First-principles data

Crystal  Case  Functional  Remark  Result
(0001) surface of titanium carrying 0.8 F per nm² on the terrace  etch step *TiF3 + *F → TiF4(g) (the Ti is an adatom, and takes F from the terrace), 1.19 nm^2 surface supercell  r²SCAN+rVV10  r2SCAN+rVV10's magnetism here may be an artefact  zero-point correction to the activation barrier -0.02 eV; ZPVE correction to the reaction energy to the isolated products -0.01 eV
hydrogen-terminated Si(001)-2×1 surface with one carbon atom just beneath the reaction site  reaction GeH4(g) + H* → GeH3* + H2(g) (exchange with a surface group; the molecule's Ge atom gives one of its own H atoms to the leaving group, and takes the surface's) at a surface Si atom, periodic surface cell, 2.36 nm²  r²SCAN+rVV10  -  zero-point energy correction to the activation energy from the adsorbed state -0.12 eV; zero-point energy correction to the transition-state energy relative to the separated reactants -0.09 eV; ZPE(adsorbed state before reaction) − ZPE(separated reactants) 0.03 eV; ZPE(separated products) − ZPE(separated reactants) -0.11 eV
clean 2×1-reconstructed Si(001) surface with one Ga impurity just beneath the reaction site  reaction Si2H6(g) → Si2H5* + H* (dissociative adsorption) at the two atoms of one dimer (bare Si and bare Si), periodic surface cell, 2.36 nm²  r²SCAN+rVV10  -  zero-point energy correction to the activation energy from the adsorbed state 0.00 eV; zero-point energy correction to the transition-state energy relative to the separated reactants 0.01 eV; ZPE(adsorbed state before reaction) − ZPE(separated reactants) 0.01 eV; zero-point correction to ΔE_rxn, from the separated reactants to the product 0.04 eV
β-Si3N4(0001) with 6.0 OH and 6.0 NH per nm²  etch step (*N)2(*NH)SiF + HF(g) + H2O(g) → (*N)2SiF2···*NH2 + H2O(g) (HF adding across the Si-N back bond (to *NH), with H2O as the proton's relay), 1.50 nm² cell  r²SCAN+rVV10  the surface is metastable, as it has a lower form  ZPE correction to the activation energy from the adsorbed state -0.03 eV; ZPE correction to the transition-state energy relative to the separated reactants 0.15 eV; E_coads(with ZPE) − E_coads(without ZPE) for both molecules before reaction 0.18 eV; ΔE_ZPE (separated reactants → separated products) 0.15 eV
(2×1) phase of Cl-covered Si(001)  reaction PH3(g) + Cl* → PH2* + HCl(g) (exchange with a surface group; the two bonds swap partners) at a surface Ge atom next to Si, periodic surface cell, 2.36 nm²  r²SCAN+rVV10  -  zero-point energy correction to the activation energy from the adsorbed state -0.05 eV; zero-point energy correction to the transition-state energy relative to the separated reactants -0.03 eV; ZPE(adsorbed state before reaction) − ZPE(separated reactants) 0.03 eV; ZPE(separated products) − ZPE(separated reactants) -0.01 eV
fluorinated ZnO(10-10) in the wurtzite structure, 11.9×10¹⁴ F/cm²  ligand transfer F* + Sn(acac)2 → acac* + SnF(acac), which hands acac to a top Zn atom (originally bonded to 4 F and 1 O), 1.34 nm^2 surface supercell  r²SCAN+rVV10  the saddle may be that of another motion; the surface is metastable, as it has a lower form  zero-point correction to the activation barrier from the adsorbed state -0.02 eV; zero-point energy correction to the transition-state energy, relative to the separated reactants -0.02 eV
Si(110), with one H on each top Si atom  etch step (*Si)(*SiH)2SiH + HBr(g) → (*SiH)2SiHBr + *SiH (HBr breaking the Si-Si back bond), 1.25 nm² cell  r²SCAN+rVV10  -  ZPE correction to the activation energy from the adsorbed state -0.05 eV; ZPE correction to the transition-state energy relative to the separated reactants -0.04 eV; ΔE_ZPE of adsorption into the pre-reaction state 0.01 eV; zero-point vibrational energy (ZPVE) contribution to the reaction energy from isolated reactants to product 0.07 eV
OH-covered a-SiO2 with 4.1 OH nm⁻²  reaction O-H* + Si2Cl6 → O-Si(SiCl3)Cl2* + HCl (first ligand exchange; SiCl3 = trichlorosilyl), periodic surface cell, 1.45 nm²  r²SCAN+rVV10  one patch of a glass that a learned potential made  zero-point energy correction to the activation energy from the adsorbed state -0.01 eV; zero-point energy correction to the transition-state energy relative to the separated reactants 0.00 eV; ZPE(adsorbed state before reaction) − ZPE(separated reactants) 0.02 eV; ZPE(separated products) − ZPE(separated reactants) -0.13 eV
Ge(001)-(2×1):H at an in-plane strain of −1.5%  reaction H* + H* → H2(g) (recombinative desorption) with one atom from each of two neighbouring top atoms that aren't dimerised (GeH-H and GeH-H), periodic surface cell, 2.48 nm²  r²SCAN+rVV10  -  zero-point correction to the activation barrier -0.14 eV; zero-point correction to ΔE_rxn, to the separated products -0.13 eV
Ru(0001) with 1.0 F per nm² on its terrace  etch step *RuO2 + *F → RuO2F(g) (the Ru is an adatom, and takes F from the terrace), 1.01 nm² cell  r²SCAN+rVV10  a structure isn't fully relaxed  zero-point correction to the activation barrier 0.00 eV
adsorbate-free Al(111)  reaction RuO4 → RuO3* + O* (dissociative adsorption), periodic surface cell, 1.10 nm²  r²SCAN+rVV10  other bonds change too; the saddle covers only a later part of the step  ZPVE correction to the barrier height, referenced to the path's starting point -0.05 eV; zero-point energy correction to the transition-state energy relative to the separated reactants -0.01 eV
amorphous HfO2 with 6.7 OH per nm²  etch step *Hf + *OH + HF(g) → *Hf-F + H2O(g) (HF turning OH into H2O), 1.19 nm² cell  r²SCAN+rVV10  one patch of a glass that a learned potential made; other bonds change too  zero-point correction to the activation barrier (from an intermediate) -0.02 eV; zero-point energy correction to the transition-state energy, relative to the separated reactants 0.08 eV; ZPVE correction to ΔE_rxn (separated products relative to separated reactants) 0.00 eV